LaIrP [I4₁md, no. 109] by DFT (PBEsol) -> logarithmically averaged phonon energy ħω_log 12.0 meV, clean-limit London penetration depth 87 nm, clean-limit coherence length 44 nm, spread of SC gap Δ(k) over the FS 38 %, λep⟨(ħω)²⟩ 242 meV²
Zr2ReTc3 [Cmcm] by linear response in r²SCAN -> electron-phonon mass enhancement parameter λ 1.01
YTiSi [P4/nmm, no. 129] by r²SCAN+rVV10 -> E_f -0.75 eV/atom
LiPtCuSi [F-43m, no. 216] by r2SCAN meta-GGA -> density 9.56 g/cm3, cohesive energy Ec 4.41 eV/atom, N(EF) 0.31 per eV per atom
CaFeN [P4₂/mmc, no. 131] by r2SCAN meta-GGA -> maximum magnetic moment on an individual atom 2.24 Bohr magnetons, μ_0M_s 0.00 T, magnitude of the spin polarisation P at the Fermi energy 0.0 %, ferromagnetic stabilization energy relative to the lowest competing magnetic order -386.9 meV per magnetic atom
LiRhSe₂ [P-3m1, no. 164] by r2SCAN meta-GGA -> calculated bandgap 0.78 eV
Pd2Sn [Pnma] by r2SCAN meta-GGA -> cell volume per atom 16.8 Å^3/atom
ScTeI [Pmmn, no. 59] by r²SCAN+D4 -> DOS effective mass of electrons mde 2.38 m₀, smallest splitting between the lowest and next conduction bands near the conduction band minimum 0.00 eV, electron effective mass in the lightest direction 0.74 m₀, largest principal value of the conduction-band effective mass tensor 2.10 m₀, CB to CB+1 separation ΔE at the CBM k-point 0.00 eV, density of states effective mass of holes mdh 0.77 m₀
molybdenum disulfide [P6₃/mmc, no. 194] by HSE06+D3 -> E_f -0.97 eV/atom; vs experimental value: formation enthalpy -276.1 kJ/mol (single crystal, 298 K)
anti-CdI2-type Ti2O [P-3m1] by r²SCAN+rVV10 -> EFG asymmetry parameter η at Ti 0.00, CQ(⁴⁹Ti) 3.76 MHz
tetragonal davemaoite (calcium metasilicate) by r2SCAN meta-GGA -> net magnetization 0.00 μB/atom
ytterbium thioaluminate [Cccm, no. 66], temperature: 300 by r2SCAN meta-GGA -> four-phonon scattering rate of heat-carrying phonons normalized to their total rate at 300 K (Boltzmann equation, r2SCAN functional) 10 %, thermal-conductivity-weighted median phonon mean free path at 300 K from r2SCAN BTE calculations 10.3 nm
Mg₂TaN₃ [Immm, no. 71] by r2SCAN meta-GGA -> electronic contribution to the dielectric constant 8.46, lowest optical phonon frequency at Γ -211 cm-1, highest phonon frequency at Γ with the non-analytical term correction 752 cm-1
CsRbLi6S4 [Cm] by r²SCAN+rVV10 -> cell volume per atom 20.9 Å^3/atom
delafossite CuRhO₂, temperature: 300, grain: 20 by Boltzmann equation in PET-MAD, on a structure that the potential relaxed and DFT didn't -> average phonon thermal conductivity at 300 K from Boltzmann transport with an ML potential 50.77 W/(m·K), maximum directional lattice thermal conductivity κ_lat at T = 300 K (BTE with MLIP force constants) 53.02 W/(m·K), phonon thermal conductivity κph in the direction where it is lowest, from the Boltzmann equation with an ML potential at 300 K 49.64 W/(m·K), highest-to-lowest directional ratio of lattice thermal conductivity κl at 300 K obtained by solving the BTE with a machine learning potential (MLP) 1.07, κL,avg (300 K, isotopically pure, BTE, MLIP) 52.02 W/(m·K), phonon ⟨Γ/ω⟩ at 300 K (MLIP, BTE) 2.8 %
LiNbO3-type FeScO3 [R3c] by r²SCAN+U -> E_f -2.79 eV/atom